At the HSE06 hybrid DFT level, the Li-H pair (Li_Al–Hᵢ) in wurtzite aluminium nitride (charge 0, spin 1/2, about Cs symmetry) shows a net spin on all the Al atoms of 0.00 electrons, a net spin on all the H atoms of 0.00 electrons, a net spin on all the Li atoms of 0.04 electrons and a net spin on all the N atoms of 0.96 electrons.